Calculated properties

single Bi atom adsorbed on monolayer WS2
functional: r2SCAN+rVV10
d_min(adatom–S) at the lowest-energy adsorption site: 3.61 Å
had at the global-minimum site (zero at the clean surface's outermost atom): 3.11 Å
Bader charge q in the most favorable site: 0.11 e
unsigned Hirshfeld spin moment of the adatom in its ground-state adsorption site: 2.67 Bohr magnetons